DFT results

## amorphous In-Ga oxide (In:Ga = 1:1), In atom (bonded to 5 O; 3.34 Å from the defect) at an O vacancy holding one H (charge +1; as H on metal; the missing O was bonded to 3 In and 1 Ga; nearest metals In at 2.5 Å, In at 2.5 Å, In at 2.7 Å, Ga at 2.7 Å and In at 3.0 Å)
HSE06 on r²SCAN geometries results
remark: such values missed their lab check, which had only other elements; a learned potential made the glass; includes a lasting rearrangement of the glass
C_Q (e²qQ/h) of ¹¹⁵In: 313 MHz

## amorphous In-Zn oxide (In:Zn = 2:1), In atom (bonded to 6 O; 2.61 Å from the defect) at an O vacancy holding two H (charge +2; as one H on metal and a hydroxyl; the missing O was bonded to 4 In; nearest metals In at 1.9 Å, In at 2.0 Å, In at 2.4 Å, In at 2.6 Å and In at 3.3 Å)
HSE06 on r²SCAN geometries results
remark: such values missed their lab check, which had only other elements; a learned potential made the glass; includes a lasting rearrangement of the glass; the sign means little, as η is near 1
C_Q (e²qQ/h) of ¹¹⁵In: 193 MHz

## a-In2O3, In atom (bonded to 6 O at 2.07 to 2.52 Å), defect-free, quenched sample 7
r2SCAN results
remark: such values missed their lab check, which had only other elements; a learned potential made the glass; the sign means little, as η is near 1
C_Q (e²qQ/h) of ¹¹⁵In: 273 MHz
ηQ: 0.99

## a-In-Zn-O (cation ratio In:Zn = 5:1), In atom (bonded to 6 O; 3.71 Å from the defect) at an O vacancy (charge +2; the missing O was bonded to 3 In; nearest metals In at 1.9 Å, In at 2.1 Å, In at 3.0 Å, In at 3.6 Å and In at 3.7 Å)
LAK on r²SCAN geometries results
remark: such values missed their lab check, which had only other elements; a learned potential made the glass; includes a lasting rearrangement of the glass
C_Q (e²qQ/h) of ¹¹⁵In: 256 MHz